According to r2SCAN, a neutral Ga-on-Al antisite in Ga2AlAs3 [No. 119] (30-atom cell) has a calculated widest gap near the Fermi level of 1.307 eV and a calculated gap between filled and empty levels of 1.307 eV.
At the GW (G0W0 from r2SCAN) level, a Cd substitutional on Mg in MgBeSi2P4 [No. 82] (1 in 4) shows a calculated widest gap near the Fermi level of 2.024 eV and a calculated gap between filled and empty levels of 2.024 eV.